Relaxed structures from a DFT study of C2H4 adsorbed on hydroxylated monoclinic HfO2(-111), with 2.3 terminal OH, 2.3 bridging OH and 2.3 H2O per nm²

They can include metastable forms and reference structures, such as a clean host or a free molecule. Learned potentials proposed many of the starting structures, and made any amorphous part.

A slab (C2H28Hf36O84), relaxed in r2SCAN+rVV10 with the first 54 atoms held:
150
Lattice="11.8704 0 0 -4.9449 11.0328 0 0 0 32" pbc="T T F"
H 5.781 0.335 5.001
H 0.175 4.016 5.002
H 6.436 7.677 5
H 2.74 1.61 5.149
H 3.403 8.965 5.148
O 3.085 2.509 5.249
H 2.27 3.106 5.204
H 9.008 5.277 5.155
O -2.521 6.178 5.25
H 8.532 6.772 5.204
O 3.746 9.864 5.249
H 2.93 10.46 5.204
O 6.57 0.337 5.549
O 7.226 7.679 5.548
O 0.965 4.016 5.55
H 7.351 2.435 5.778
H 1.745 6.111 5.779
H -3.86 9.795 5.774
O 7.866 3.129 6.224
O 2.26 6.805 6.224
O -3.345 10.486 6.223
O 10.631 0.476 6.784
O 5.026 4.154 6.785
O -0.58 7.831 6.784
O 4.208 0.469 6.934
O -1.397 4.146 6.936
O 4.867 7.824 6.936
Hf 9.511 2.274 7.338
Hf 3.906 5.952 7.338
Hf -1.699 9.63 7.337
Hf 3.778 2.548 7.42
Hf -1.828 6.225 7.42
Hf 4.438 9.903 7.42
O 8.237 0.675 7.487
O 2.632 4.353 7.487
O -2.974 8.031 7.483
Hf 6.253 0.118 7.598
O 1.75 1.951 7.561
Hf 0.649 3.796 7.598
O 8.016 5.628 7.565
Hf 6.913 7.473 7.598
O 2.41 9.307 7.561
Hf 0.501 0.396 7.899
Hf 6.766 4.074 7.9
Hf 1.161 7.751 7.899
O 5.815 2.093 8.199
O 0.21 5.771 8.199
O 6.476 9.449 8.198
O -0.583 2.231 8.48
O 5.682 5.909 8.48
O 0.077 9.586 8.479
O 8.479 3.11 8.806
O 2.873 6.789 8.806
O -2.731 10.466 8.805
O 3.739 2.844 9.458
O -1.868 6.525 9.459
O 4.399 10.201 9.46
O 6.618 0.162 9.841
O 1.013 3.838 9.838
O 7.279 7.516 9.84
O 0.205 0.29 10.022
O 6.47 3.969 10.021
O 0.863 7.651 10.023
Hf 5.463 1.992 10.358
Hf -0.144 5.672 10.358
Hf 6.122 9.35 10.36
O 4.205 0.413 10.607
Hf -0.265 2.291 10.614
O -1.399 4.091 10.606
Hf 6.001 5.969 10.617
O 4.867 7.77 10.609
Hf 0.392 9.651 10.635
O 9.645 1.683 10.81
Hf 8.509 3.483 10.81
O 4.04 5.362 10.807
Hf 2.903 7.165 10.807
O -1.565 9.036 10.815
Hf -2.697 10.837 10.813
Hf 8.393 0.102 11.039
Hf 2.788 3.782 11.033
Hf -2.818 7.453 11.039
O 1.772 1.801 11.393
O 8.037 5.479 11.397
O 2.428 9.163 11.396
O 7.231 1.937 11.578
O 1.626 5.619 11.566
O -3.976 9.292 11.576
O 4.521 2.931 11.936
O -1.092 6.602 11.939
O 5.178 10.286 11.94
O -0.253 2.635 12.628
O 6.016 6.309 12.63
O 0.399 10.001 12.655
O 8.834 3.538 12.945
O 3.231 7.214 12.937
O -2.368 10.894 12.958
O 2.43 3.686 13.169
O -3.178 7.345 13.185
O 3.098 11.031 13.188
Hf 1.478 1.701 13.512
Hf 7.748 5.375 13.527
Hf 2.141 9.053 13.518
Hf 7.595 1.96 13.809
Hf 1.99 5.641 13.794
Hf -3.61 9.314 13.798
O 0.243 0.135 13.881
O 5.609 1.407 13.931
O 6.507 3.813 13.874
O 0.004 5.083 13.899
O 0.9 7.487 13.861
O 6.27 8.765 13.895
Hf 4.474 3.232 13.961
Hf -1.134 6.897 13.97
Hf 5.134 10.574 13.973
Hf -1.272 3.496 14.098
Hf 4.995 7.176 14.094
Hf -0.617 10.856 14.161
O 9.639 1.618 14.489
O 4.032 5.298 14.483
O -1.573 8.952 14.472
O 3.219 1.662 14.594
O 9.489 5.299 14.641
O 3.888 8.976 14.629
O 0.394 2.657 15.197
O 6.653 6.336 15.196
O 1.099 9.983 15.183
H 0.906 3.375 15.613
H 7.165 7.047 15.622
H 1.606 10.681 15.632
O 1.661 5.349 15.842
O -3.948 9.023 15.845
O 7.271 1.702 15.862
H 5.967 2.634 16.197
O 5.151 3.229 16.163
H 0.365 6.293 16.195
O -0.417 6.931 16.155
H -0.005 7.806 16.194
H 6.614 9.973 16.206
O 5.814 10.583 16.165
H 11.117 0.443 16.264
H 5.494 4.127 16.277
H 8.069 1.717 16.399
H 2.456 5.355 16.382
H -3.155 8.978 16.387
H 2.177 0.226 16.814
C 3.193 0.469 17.11
H 3.433 1.52 17.198
H -1.08 9.501 17.27
C -0.847 10.557 17.352
H 0.16 10.805 17.666

A slab (C2H28Hf36O84), relaxed in r2SCAN+rVV10 with the first 54 atoms held:
150
Lattice="11.8704 0 0 -4.9449 11.0328 0 0 0 32" pbc="T T F"
H 5.781 0.335 5.001
H 0.175 4.016 5.002
H 6.436 7.677 5
H 2.74 1.61 5.149
H 3.403 8.965 5.148
O 3.085 2.509 5.249
H 2.27 3.106 5.204
H 9.008 5.277 5.155
O -2.521 6.178 5.25
H 8.532 6.772 5.204
O 3.746 9.864 5.249
H 2.93 10.46 5.204
O 6.57 0.337 5.549
O 7.226 7.679 5.548
O 0.965 4.016 5.55
H 7.351 2.435 5.778
H 1.745 6.111 5.779
H -3.86 9.795 5.774
O 7.866 3.129 6.224
O 2.26 6.805 6.224
O -3.345 10.486 6.223
O 10.631 0.476 6.784
O 5.026 4.154 6.785
O -0.58 7.831 6.784
O 4.208 0.469 6.934
O -1.397 4.146 6.936
O 4.867 7.824 6.936
Hf 9.511 2.274 7.338
Hf 3.906 5.952 7.338
Hf -1.699 9.63 7.337
Hf 3.778 2.548 7.42
Hf -1.828 6.225 7.42
Hf 4.438 9.903 7.42
O 8.237 0.675 7.487
O 2.632 4.353 7.487
O -2.974 8.031 7.483
Hf 6.253 0.118 7.598
O 1.75 1.951 7.561
Hf 0.649 3.796 7.598
O 8.016 5.628 7.565
Hf 6.913 7.473 7.598
O 2.41 9.307 7.561
Hf 0.501 0.396 7.899
Hf 6.766 4.074 7.9
Hf 1.161 7.751 7.899
O 5.815 2.093 8.199
O 0.21 5.771 8.199
O 6.476 9.449 8.198
O -0.583 2.231 8.48
O 5.682 5.909 8.48
O 0.077 9.586 8.479
O 8.479 3.11 8.806
O 2.873 6.789 8.806
O -2.731 10.466 8.805
O 3.738 2.846 9.46
O -1.867 6.522 9.458
O 4.397 10.201 9.459
O 6.619 0.161 9.84
O 1.013 3.84 9.841
O 7.278 7.515 9.838
O 0.204 0.295 10.022
O 6.47 3.968 10.022
O 0.865 7.646 10.021
Hf 5.462 1.994 10.36
Hf -0.142 5.67 10.358
Hf 6.122 9.35 10.358
O 4.207 0.414 10.609
Hf -0.268 2.296 10.634
O -1.4 4.091 10.607
Hf 6 5.968 10.615
O 4.866 7.768 10.606
Hf 0.395 9.646 10.617
O 9.645 1.681 10.816
Hf 8.513 3.482 10.813
O 4.04 5.36 10.809
Hf 2.904 7.161 10.81
O -1.565 9.039 10.807
Hf -2.703 10.842 10.807
Hf 8.392 0.098 11.039
Hf 2.787 3.78 11.039
Hf -2.817 7.459 11.033
O 1.768 1.808 11.395
O 8.037 5.478 11.393
O 2.432 9.156 11.397
O 7.234 1.937 11.576
O 1.626 5.614 11.578
O -3.979 9.296 11.566
O 4.517 2.93 11.94
O -1.085 6.608 11.936
O 5.173 10.28 11.939
O 6.011 6.312 12.629
O 0.411 9.986 12.63
O -0.261 2.646 12.655
O 3.229 7.216 12.945
O -2.374 10.892 12.936
O 8.842 3.538 12.959
O 2.437 3.676 13.188
O -3.176 7.363 13.169
O 3.087 11.022 13.185
Hf 1.481 1.697 13.518
Hf 7.743 5.378 13.512
Hf 2.143 9.052 13.527
Hf 7.601 1.959 13.798
Hf 1.99 5.638 13.81
Hf -3.616 9.318 13.794
O 0.24 0.132 13.862
O 5.61 1.41 13.895
O 6.509 3.813 13.882
O 0.004 5.084 13.931
O 0.902 7.491 13.874
O 6.269 8.761 13.898
Hf 4.473 3.219 13.973
Hf -1.131 6.91 13.96
Hf 5.131 10.574 13.97
Hf 4.993 7.173 14.098
Hf -0.611 10.854 14.093
Hf -1.277 3.501 14.161
O 9.638 1.596 14.471
O 4.034 5.295 14.49
O -1.574 8.975 14.483
O 3.227 1.62 14.629
O -2.386 5.34 14.593
O 3.884 8.977 14.641
O 0.438 2.627 15.183
O 6.66 6.335 15.197
O 1.047 10.013 15.196
H 0.946 3.324 15.633
H 7.171 7.054 15.611
H 1.56 10.724 15.622
O 7.263 1.669 15.846
O -3.945 9.022 15.842
O 1.668 5.384 15.863
H 11.209 0.449 16.193
H 5.954 2.617 16.206
O 5.153 3.226 16.165
H 0.361 6.312 16.196
O -0.455 6.908 16.164
H 6.628 9.968 16.196
O 5.849 10.607 16.155
H 5.51 4.12 16.265
H -0.111 7.806 16.274
H 8.056 1.623 16.387
H 2.465 5.399 16.4
H -3.148 9.026 16.38
H 8.429 3.905 16.805
C 9.444 4.149 17.102
H 10.12 2.15 17.241
H -2.191 5.201 17.199
C 10.352 3.205 17.334
H -0.513 3.454 17.651

A slab (C2H28Hf36O84), relaxed in r2SCAN+rVV10 with the first 54 atoms held:
150
Lattice="11.8704 0 0 -4.9449 11.0328 0 0 0 32" pbc="T T F"
H 5.781 0.335 5.001
H 0.175 4.016 5.002
H 6.436 7.677 5
H 2.74 1.61 5.149
H 3.403 8.965 5.148
O 3.085 2.509 5.249
H 2.27 3.106 5.204
H 9.008 5.277 5.155
O -2.521 6.178 5.25
H 8.532 6.772 5.204
O 3.746 9.864 5.249
H 2.93 10.46 5.204
O 6.57 0.337 5.549
O 7.226 7.679 5.548
O 0.965 4.016 5.55
H 7.351 2.435 5.778
H 1.745 6.111 5.779
H -3.86 9.795 5.774
O 7.866 3.129 6.224
O 2.26 6.805 6.224
O -3.345 10.486 6.223
O 10.631 0.476 6.784
O 5.026 4.154 6.785
O -0.58 7.831 6.784
O 4.208 0.469 6.934
O -1.397 4.146 6.936
O 4.867 7.824 6.936
Hf 9.511 2.274 7.338
Hf 3.906 5.952 7.338
Hf -1.699 9.63 7.337
Hf 3.778 2.548 7.42
Hf -1.828 6.225 7.42
Hf 4.438 9.903 7.42
O 8.237 0.675 7.487
O 2.632 4.353 7.487
O -2.974 8.031 7.483
Hf 6.253 0.118 7.598
O 1.75 1.951 7.561
Hf 0.649 3.796 7.598
O 8.016 5.628 7.565
Hf 6.913 7.473 7.598
O 2.41 9.307 7.561
Hf 0.501 0.396 7.899
Hf 6.766 4.074 7.9
Hf 1.161 7.751 7.899
O 5.815 2.093 8.199
O 0.21 5.771 8.199
O 6.476 9.449 8.198
O -0.583 2.231 8.48
O 5.682 5.909 8.48
O 0.077 9.586 8.479
O 8.479 3.11 8.806
O 2.873 6.789 8.806
O -2.731 10.466 8.805
O 3.738 2.849 9.461
O -1.866 6.526 9.459
O 4.399 10.203 9.458
O 6.619 0.162 9.839
O 1.013 3.84 9.841
O 7.279 7.515 9.838
O 0.205 0.295 10.023
O 6.47 3.969 10.022
O 0.864 7.646 10.021
Hf 5.461 1.995 10.36
Hf -0.142 5.671 10.359
Hf 6.122 9.349 10.359
O 4.205 0.415 10.604
Hf -0.267 2.297 10.632
O -1.4 4.091 10.601
Hf 6 5.969 10.617
O 4.866 7.768 10.604
Hf 0.396 9.647 10.616
O 9.647 1.682 10.82
Hf 8.513 3.485 10.812
O 4.041 5.361 10.812
Hf 2.904 7.161 10.81
O -1.563 9.039 10.813
Hf -2.702 10.842 10.807
Hf 8.393 0.098 11.037
Hf 2.786 3.781 11.041
Hf -2.817 7.457 11.035
O 1.768 1.809 11.396
O 8.037 5.48 11.395
O 2.433 9.157 11.393
O 7.234 1.94 11.574
O 1.626 5.614 11.576
O -3.978 9.295 11.567
O 4.515 2.93 11.941
O -1.091 6.595 11.94
O 5.172 10.276 11.938
O 6.017 6.317 12.631
O 0.416 10.001 12.626
O -0.253 2.66 12.652
O 3.234 7.216 12.944
O -2.374 10.898 12.936
O 8.845 3.546 12.955
O 2.435 3.679 13.194
O -3.174 7.362 13.177
O 3.09 11.024 13.181
Hf 1.482 1.699 13.519
Hf 7.749 5.38 13.517
Hf 2.143 9.055 13.521
O 0.236 0.135 13.85
Hf 7.599 1.961 13.793
Hf 1.993 5.645 13.811
O 0.896 7.496 13.835
Hf -3.615 9.323 13.796
O 5.61 1.414 13.893
O 6.511 3.816 13.879
O 6.271 8.763 13.906
Hf 4.475 3.222 13.974
O 0.009 5.088 13.959
Hf -1.131 6.911 13.966
Hf 5.13 10.576 13.97
Hf 4.996 7.176 14.099
Hf -0.609 10.858 14.091
Hf -1.278 3.499 14.154
O 9.64 1.603 14.466
O 4.041 5.293 14.486
O -1.572 8.98 14.476
O 3.226 1.624 14.632
O -2.385 5.334 14.62
O 3.883 8.977 14.636
O 0.421 2.611 15.195
O 6.662 6.336 15.202
O 1.045 10.008 15.194
H 7.173 7.055 15.617
H 1.562 10.717 15.62
H 0.936 3.286 15.664
O 7.27 1.639 15.831
O -3.939 9.06 15.845
O 1.695 5.49 15.871
O -0.423 6.993 16.15
H 11.133 0.476 16.231
H 5.969 2.607 16.197
O 5.171 3.22 16.164
H 0.42 6.433 16.189
H -0.12 7.909 16.227
H 6.631 10.006 16.197
O 5.827 10.614 16.154
H 8.085 1.637 16.343
H 5.535 4.111 16.264
H 2.494 5.503 16.405
H -3.144 9.057 16.386
H -0.875 4.651 16.777
H 8.546 4.612 16.867
C -1.406 3.843 17.271
C 9.137 3.839 17.345
H -0.803 3.08 17.749
H 8.604 3.076 17.902

A slab (C2H28Hf36O84), relaxed in r2SCAN+rVV10 with the first 54 atoms held:
150
Lattice="11.8704 0 0 -4.9449 11.0328 0 0 0 32" pbc="T T F"
H 5.781 0.335 5.001
H 0.175 4.016 5.002
H 6.436 7.677 5
H 2.74 1.61 5.149
H 3.403 8.965 5.148
O 3.085 2.509 5.249
H 2.27 3.106 5.204
H 9.008 5.277 5.155
O -2.521 6.178 5.25
H 8.532 6.772 5.204
O 3.746 9.864 5.249
H 2.93 10.46 5.204
O 6.57 0.337 5.549
O 7.226 7.679 5.548
O 0.965 4.016 5.55
H 7.351 2.435 5.778
H 1.745 6.111 5.779
H -3.86 9.795 5.774
O 7.866 3.129 6.224
O 2.26 6.805 6.224
O -3.345 10.486 6.223
O 10.631 0.476 6.784
O 5.026 4.154 6.785
O -0.58 7.831 6.784
O 4.208 0.469 6.934
O -1.397 4.146 6.936
O 4.867 7.824 6.936
Hf 9.511 2.274 7.338
Hf 3.906 5.952 7.338
Hf -1.699 9.63 7.337
Hf 3.778 2.548 7.42
Hf -1.828 6.225 7.42
Hf 4.438 9.903 7.42
O 8.237 0.675 7.487
O 2.632 4.353 7.487
O -2.974 8.031 7.483
Hf 6.253 0.118 7.598
O 1.75 1.951 7.561
Hf 0.649 3.796 7.598
O 8.016 5.628 7.565
Hf 6.913 7.473 7.598
O 2.41 9.307 7.561
Hf 0.501 0.396 7.899
Hf 6.766 4.074 7.9
Hf 1.161 7.751 7.899
O 5.815 2.093 8.199
O 0.21 5.771 8.199
O 6.476 9.449 8.198
O -0.583 2.231 8.48
O 5.682 5.909 8.48
O 0.077 9.586 8.479
O 8.479 3.11 8.806
O 2.873 6.789 8.806
O -2.731 10.466 8.805
O 3.738 2.849 9.461
O -1.865 6.526 9.459
O 4.399 10.203 9.458
O 6.619 0.162 9.839
O 1.014 3.84 9.84
O 7.28 7.515 9.838
O 0.205 0.295 10.023
O 6.471 3.97 10.022
O 0.864 7.646 10.021
Hf 5.461 1.995 10.36
Hf -0.141 5.671 10.358
Hf 6.123 9.349 10.358
O 4.205 0.415 10.602
Hf -0.267 2.297 10.632
O -1.4 4.091 10.6
Hf 6.001 5.969 10.617
O 4.867 7.768 10.604
Hf 0.396 9.647 10.616
O 9.648 1.683 10.821
Hf 8.514 3.485 10.812
O 4.041 5.361 10.812
Hf 2.904 7.161 10.81
O -1.563 9.039 10.814
Hf -2.702 10.843 10.807
Hf 8.393 0.099 11.037
Hf 2.787 3.781 11.041
Hf -2.816 7.457 11.035
O 1.768 1.81 11.395
O 8.038 5.48 11.395
O 2.434 9.157 11.393
O 7.235 1.94 11.574
O 1.626 5.614 11.576
O -3.978 9.295 11.567
O 4.515 2.93 11.941
O -1.092 6.594 11.94
O 5.172 10.276 11.938
O 6.018 6.317 12.631
O 0.417 10.003 12.625
O -0.253 2.662 12.653
O 3.235 7.216 12.943
O -2.373 10.899 12.935
O 8.847 3.547 12.956
O 2.436 3.68 13.194
O -3.174 7.362 13.178
O 3.09 11.025 13.181
Hf 1.483 1.699 13.518
Hf 7.75 5.381 13.517
Hf 2.144 9.056 13.52
O 0.237 0.136 13.848
Hf 7.601 1.962 13.793
Hf 1.995 5.646 13.81
O 0.896 7.497 13.829
Hf -3.614 9.324 13.796
O 5.611 1.414 13.893
O 6.512 3.816 13.879
O 6.271 8.764 13.906
Hf 4.476 3.223 13.974
O 0.011 5.089 13.963
Hf -1.13 6.912 13.966
Hf 5.131 10.576 13.97
Hf 4.997 7.176 14.099
Hf -0.609 10.859 14.09
Hf -1.277 3.5 14.156
O 9.641 1.603 14.467
O 4.042 5.293 14.485
O -1.572 8.981 14.474
O 3.227 1.625 14.632
O -2.385 5.335 14.621
O 3.883 8.978 14.636
O 0.423 2.61 15.194
O 6.663 6.335 15.203
O 1.044 10.007 15.193
H 7.173 7.053 15.619
H 1.562 10.714 15.621
H 0.94 3.281 15.665
O 7.27 1.641 15.832
O -3.937 9.064 15.845
O 1.7 5.507 15.872
O -0.418 7.006 16.147
H 11.132 0.479 16.23
H 5.97 2.608 16.196
O 5.171 3.22 16.164
H 0.428 6.45 16.187
H -0.119 7.924 16.218
H 6.633 10.009 16.197
O 5.828 10.616 16.153
H 8.085 1.636 16.343
H 5.534 4.112 16.264
H 2.5 5.521 16.404
H -3.142 9.062 16.386
H -0.865 4.69 16.777
H 8.559 4.548 16.863
C 9.182 3.8 17.34
C -1.362 3.862 17.271
H -0.73 3.125 17.751
H 8.681 3.015 17.897
